First-principles data

According to PBEsol ΔSCF on r²SCAN+rVV10 geometries, a C atom (in C3H8ClOSi; bonded to 2 H and 2 C) of the adsorbed product of the step O-Si(nPr)Cl2* + H2O → O-Si(nPr)Cl(OH)* + HCl (earlier: Si(nPr)Cl3 binds at O-H and loses Cl as HCl) on amorphous SiO2 surface with OH at an areal density of 4.1 nm⁻² (coverage 0.69 per nm²) (remark: not checked against measurements; one small patch, and a learned potential made the glass; the surface is metastable, as it has a lower form; the product may have lower forms) has a core-level C 1s binding-energy shift (relative to C bonded to 2 H and 2 C in gaseous Si(nPr)Cl3) of -0.70 eV.